Calculated properties

Compound; System; Method; Remark; Highest occupied level of the slab (before the step, relative to vacuum) [eV]; Lowest unoccupied level of the slab (before the step, relative to vacuum) [eV]
Si0.5Ge0.5(100)(2×1) with two Cl per dimer (one on each atom); "etch step (*Ge)GeCl3 → *GeCl + GeCl2(g) (GeCl2 leaving; once the site has reacted with 2 HCl), at the Ge initially bonded to Cl at 2.15, 2.15 and 2.16 Å and to Ge at 2.49 Å, breaking its 2.15 Å and 2.49 Å bonds, 1.22 nm² cell"; r2SCAN+rVV10; "includes the strain of a crowded layer; its k-points omit Γ, so the gap may be too wide; one random arrangement of the alloy"; -6.39; -4.73